Simulation summary

Calculations on a neutral Ni vacancy (site 2 of 3) in Y2Ni4Ga3Si (P-4m2) (30-atom cell, from the pure elements) with DFT-HSE06 (remark: doubtful: it includes the strain energy of another functional's geometry) yield an E_form of 0.9 eV.

With r2SCAN+SOC, we obtain for a neutral H interstitial in SrPtAu11 (P-1) (26-atom cell, from the pure elements) (remark: doubtful: it includes the strain energy of another functional's geometry) an E_form of 0.4 eV.

Calculations on neutral scandium on the zinc site (site 1 of 2) in Sc4Zn3Al (R-3m) (32-atom cell, μ_i = μ_i(pure element)) with PET-MAD-S 1.6 (machine-learned potential) yield an E_form of 1.7 eV.

Calculations on the Sc3Pd2In3(10-10) surface (P-62m) (d_slab = 12.8 Å) with DFT-PBEsol yield a WF of 3.7 eV.

Calculations on ordered Sn0.5Ge2.5C (P1) with GFN1-xTB (tight binding) yield an average DOS within approximately ±0.4 eV of the Fermi level of 0.061 states/eV per atom.

With DFT-r2SCAN, we obtain for a thin film exposing the (100) face of ScZr2Co (~9 Å thick, indexed on the ordered crystal's axes, outermost Co replaced by Ir) a WF of 3.6 eV.

With MVS, we obtain for a neutral iridium-site vacancy in ScIr2In (P4/mmm) (supercell of 32 atoms) an average DOS within approximately ±0.4 eV of the Fermi level of 0.275 states/eV per atom.

With MACE-MPA-0 (machine-learned potential), we obtain for Al5As2P2Sb (Imm2) a bulk modulus K of 82 GPa.

With HISS, we obtain for Y5CuGa4 (P4/mmm) a calculated energy band gap of 0.0 eV.

With DFT-PBEsol, we obtain for Sc5SeS5 (C2/m) an elastic Debye temperature θ_D of 483.2 K.

Calculations on the Nd2O2S(11-20) surface (P-3m1) (d_slab = 3.9 Å) with PBEsol+SOC yield an E_vac − E_VBM of 3.4 eV.

With DFT-r2SCAN, we obtain for substitutional platinum on the nickel site in HfCoNiSi3 (R3m) (1/4 substitution) a substitution energy of -0.6 eV.

Calculations on ordered Zn0.4Cd0.6S0.2Te0.8 (P1) with DFT-PBEsol yield a reciprocal of the direction-averaged inverse hole effective mass of 0.164 m_e.

Calculations on Rb2KOCl (Cmcm) with DFT-HSE06 yield a ΔH_f of -1.4 eV atom⁻¹.

With rVV10, we obtain for a sheet of BaSe2O5 (C2/c) (2 layers) an electron affinity of 3.4 eV.

Calculations on the Fe7Ir(100) surface (I4/mmm) (d_slab = 8.0 Å) with DFT-PBEsol (remark: doubtful) yield a spin polarization near E_F of 4.87 %.

With DFT-r2SCAN, we obtain for Cs2InCrI5Cl (I4mm) (remark: not the ground state) a calculated energy band gap of 0.7 eV.

Calculations on LaZrNi2Ge2 (P-3m1) with DFT-r2SCAN yield an average DOS within approximately ±0.4 eV of the Fermi level of 0.537 states/eV per atom.

With DFT-r2SCAN, we obtain for substitutional zirconium on the molybdenum site in alpha-MoB2 (P6/mmm) (5.56% Zr substitution) a unit-cell parameter a of 3.030 Å, a lattice parameter c of 3.327 Å, a mean distance between the dopant and its 12 nearest neighbours of 2.441 Å and a relative variation of the volume per atom of 0.955 %.

With DFT-HSE06, we obtain for Ag substituting for In in MgAuIn (F-43m) (1 in 16) (remark: doubtful) a substitution energy of 0.6 eV.

Calculations on a nanosheet of SnI2O6F2 (P21) (2 ML) with TM (remark: doubtful) yield an E_vac − E_VBM of 7.1 eV.

Calculations on Pb3Sn2S4Se (I4mm) with DFT (LDA) (remark: doubtful: it includes the strain energy of another functional's geometry) yield a ΔH_f of -0.5 eV atom⁻¹.

With DFT-PBEsol, we obtain for the (100) surface of CaIrB (C2/m) (10.5 Å film) an average DOS within approximately ±0.2 eV of the Fermi level of 0.328 states/eV per atom.

With TM, we obtain for the KInS(001) surface (Cmcm) (d_slab = 9.0 Å) an E_vac − E_VBM of 3.8 eV.